## Ti4Al2Bi [Fmmm]
r2SCAN meta-GGA results
elongation of the equilibrium shape: 1.03
flatness of the equilibrium shape: 1.25
share of the equilibrium shape on its main form of face: 29 %
mean surface energy of the equilibrium shape: 1.29 J/m²
formation energy of a 5 nm particle: -0.013 eV per atom
sphericity of the equilibrium shape: 0.94